Computed values

[r2SCAN ΔSCF on r2SCAN+rVV10 geometries] clean NiSi(010) (Pnma setting, b the shortest axis), surface Si atom (bonded to 4 Ni and Si, and to C of the adsorbate; 0.2 Å above the adsorbate-free surface's top heavy atom) beside reacted ZnEt2 (split into C2H5Zn (on Ni and Si) and C2H5 (on Si)), coverage 0.44 × 10¹⁴ cm⁻² (remark: its lab check passed, but had no case like this; the thin slab distorts; the surface is metastable, as it has a lower form; other products may be lower): Si 2p3/2 BE (vs. E_F, one-point calibration to experiment) = 99.17 eV, Si 2p3/2 BE shift from the substrate signal = -0.40 eV, initial-state contribution to the substrate-referenced silicon 2p3/2 binding-energy shift = -0.49 eV, Si 2p3/2 XPS shift due to final-state effects, measured from the substrate's own peak = 0.09 eV
[optB88-vdW//rev-vdW-DF2] CH2CCCHCHCHCC(ads) on IrAl(110) with Al/Ir termination (remark: the same calculation in rev-vdW-DF2 missed its lab check): formation energy ΔE_f with respect to gaseous CH4 and H2 = 9.99 eV
[DFT-HSE06] 4H-SiC (P63mc), vacancy of C next to interstitial H, 4H polytype, charge 0, spin 1/2, on the quasi-cubic site of C, about Cs symmetry, nucleus: C with 4 Si at 1.88 to 1.91 Å, 4.82 Å from the atom with the most spin: ¹³C hyperfine A-tensor eigenvalue closest to zero = 22.1 MHz, A(¹³C) principal value (second largest in magnitude) = 22.4 MHz, largest-magnitude principal value of the ¹³C hyperfine tensor = 32.7 MHz, core-polarization contribution to the ¹³C isotropic hyperfine coupling constant = -3.05 MHz
[r2SCAN+rVV10] Si(100)-(2×1) with two H per dimer, one on each dimer atom, reaction Si-H* + MoO2Cl2 → Si-Cl* + MoHO2Cl, slab cell with a surface area of 1.18 nm² (remark: this method missed its lab check on barriers): transition-state energy relative to the separated reactants = 0.57 eV
[binary-encounter-Bethe (BEB) theory on Hartree-Fock orbitals with an ωB97M-V threshold] gaseous RhClBr2, name: dibromochlororhodium (remark: not checked against measurements; Hartree-Fock's electronic state may differ from DFT's; a ground state's spin is unsure): total electron-impact ionization cross section at 10 eV = 0.0276 Å², total electron-impact ionization cross section at 12 eV = 0.507 Å², total electron-impact ionization cross section at 15 eV = 2.51 Å², total electron-impact ionization cross section at 20 eV = 6.20 Å², total electron-impact ionization cross section at 30 eV = 10.9 Å², total electron-impact ionization cross section at 50 eV = 14.5 Å²
[ωB97M-V/SMD//B3LYP-D4 with 12 explicit outer waters] [In(NH3)2(H2O)4]³⁺ in aqueous solution, octahedral coordination, spin singlet: summed IAO partial charge of the outer waters = 0.64 e
[ωB97M-V//r2SCAN+rVV10 with a CCSD(T) cluster correction] H-covered Ge(111), reaction SiH2Cl2(g) + H* → SiHCl2* + H2(g) (exchange with a surface group; the two bonds swap partners) at a surface Ge atom, 1.25 nm² cell (remark: not checked against measurements): energy barrier measured from the adsorbed state = 2.58 eV, transition-state energy relative to the separated reactants = 2.31 eV, energy barrier of the reverse surface reaction, from adsorbed products = 2.77 eV, overall kinetic barrier for reaction and desorption (largest cumulative climb between any state and a later one) = 2.58 eV
[DFT-r2SCAN] face-centered cubic iridium, Sn at a substitutional site (Sn_Ir) (remark: the same calculation in PBEsol missed its lab check): principal value of the isotropic elastic dipole tensor, P (positive = expansive) = 11.4 eV
[harmonic transition-state theory on optB88-vdW//rev-vdW-DF2] C2H4(ads) → 2 CH2(ads) on Al3Ti(110) with Al termination (remark: the same calculation in rev-vdW-DF2 missed its lab check on barriers): log10(k_f/s⁻¹) at 200 °C = 0.9, log10(k_f/s⁻¹) at 300 °C = 3.1, log10(k_f/s⁻¹) at 400 °C = 4.8, common logarithm of the rate constant of the back reaction in s⁻¹ per site, at 300 °C and unit coverages = -0.9, log₁₀ of the surface reaction probability per collision from the gas phase at 300 °C = -9.5
[DFT-HSE06] monoclinic hafnium(IV) oxide, H interstitial neighboring a H interstitial (H_i–H_i), lowest formation energy configuration for each q (remark: the pair may not be bound; not checked against measurements): lowest principal elastic dipole moment at charge +2 and E_F = E_v (positive sign: defect expands the lattice) = -2.7 eV, middle principal elastic dipole moment at charge +2, Fermi level at VBM (sign convention: positive expands the crystal) = 3.4 eV, maximum principal elastic dipole, charge +2, E_F − E_VBM = 0 (positive for expansion) = 11.7 eV
[dielectric-dependent range-separated hybrid r2SCAN] N on Sb's site in free-standing monolayer antimonene (buckled honeycomb): q at E_F = E_VBM + E_g/2 = 0.00 e, highest stable charge state = 0.00 e, stable charge state, min. = -1 e
[r2SCAN+rVV10] wurtzite-type AlN with scandium substituted on 41.7% of the cation sites, (0001) film, -1% biaxial strain, one Al28Sc20N48 SQS, single-domain (remark: functionals disagree widely): piezoelectric tensor component e33 at fixed internal coordinates = -0.58 C/m2, ion-relaxation contribution to e33 = 3.00 C/m2
[DFT-r2SCAN] ordered Hf0.5Zr0.5O2 (Pc, #7), Sb dopant on a Hf site (Sb_Hf), alloy with ordered site occupancies, energetically preferred defect structure taken separately for each charge (remark: not checked against measurements): lowest principal elastic dipole moment at charge -1 and E_F = E_v (positive sign: defect expands the lattice) = 11.5 eV, middle principal elastic dipole moment at charge -1, Fermi level at VBM (sign convention: positive expands the crystal) = 12.0 eV, maximum principal elastic dipole, charge -1, E_F − E_VBM = 0 (positive for expansion) = 15.8 eV
[ωB97M-V//PBE0-D3(BJ)] gas-phase reaction CH3CH2CH2CH2CH3 → CH3CH2CH2 + C2H5: reaction enthalpy Δ_rH at T = 298 K = 367.8 kJ mol⁻¹
[scalar-relativistic r2SCAN] germanium–yttrium neutral-atom pair in isolation, lowest electronic state found, unrestricted calculation: expectation value of S² at a separation of 0.7 Å = 3.76, expectation value of S² at a separation of 0.8 Å = 0.75, expectation value of S² at a separation of 0.9 Å = 0.75, expectation value of S² at a separation of 1 Å = 0.75, expectation value of S² at a separation of 1.1 Å = 0.75, expectation value of S² at a separation of 1.2 Å = 0.75
[r2SCAN+rVV10] monoclinic (P21/c) Hf0.5Zr0.5O2 with La on 6.25% of the cation sites, Ga on 6.25% of the cation sites and compensating vacancies on 3.12% of the O sites, stress-free, one quasi-random Hf14Zr14La2Ga2O62 cell: Born effective charge Z* of La (average) = 4.24 e, Born effective charge Z* of Hf (average) = 5.12 e, Born effective charge Z* of Zr (average) = 5.23 e, Born effective charge Z* of Ga (average) = 3.49 e, Born effective charge Z* of O (average) = -2.58 e